Calculated properties

| Formula | Symmetry | System | Theory | Remark | Electron effective mass m* [m₀] |
|---|---|---|---|---|---|
| Sr$_2$ScNbO$_6$ | I4/m, #87 | -1.5% uniaxial strain along [100] | GGA-PBEsol | doubtful: the result may have an error that comes from the set-up or the analysis | 0.80 |
| cubic zirconia | Fm$\bar{3}$m, #225 | - | GGA-PBEsol | - | 0.76 |
| Na4MoWO8 | F-43m | +2.4% uniaxial strain along [110] | GGA-PBEsol | doubtful | 7.31 |
| In2Ga3AlN6 | P3m1 | - | r2SCAN+rVV10 | - | 0.15 |
| BaSrHfTiO$_6$ | F$\bar{4}$3m, #216 | - | TPSS | - | 0.65 |
| Pb$_2$AsTaO$_6$ | Amm2, #38 | - | GGA-PBEsol | - | 0.42 |
| zinc silicate (Zn$_2$SiO$_4$) | I$\bar{4}$2m, #121 | - | DFT-LDA | - | 0.36 |
| CdHgPCl | Pmm2 | -1.2% biaxial strain in the (010) plane | r2SCAN+rVV10 | - | 0.19 |
| PZT 50/50 (Pb$_2$ZrTiO$_6$) | I4/m, #87 | -1% biaxial strain in the (110) plane | GGA-PBEsol | doubtful | 0.77 |
| La$_2$ScAl$_3$O$_9$ | Cmmm, #65 | - | r2SCAN meta-GGA | - | 0.95 |
| Ag$_2$TaNbO$_6$ | R3, #146 | - | PBE+U | - | 0.85 |
| lanthanum tantalate (LaTaO$_4$) | P$\bar{4}$m2, #115 | - | GGA-PBE | doubtful | 0.86 |
| indium metaphosphate (InP$_3$O$_9$) | Cc, #9 | - | GGA-PBE | - | 0.62 |
| Ba$_2$ZrTiO$_6$ | Fm$\bar{3}$m, #225 | +1.5% uniaxial strain along [110] | GGA-PBE | doubtful: the result may have an error that comes from the set-up or the analysis | 0.61 |
| Ca$_4$ZnO$_5$ | I4/mmm, #139 | +0.8% uniaxial strain along [001] | GGA-PBE | - | 0.46 |
| SnGeSi$_4$O$_{12}$ | C2, #5 | -2.4% biaxial strain in the (001) plane, other dimensions held | GGA-PBEsol | - | 0.71 |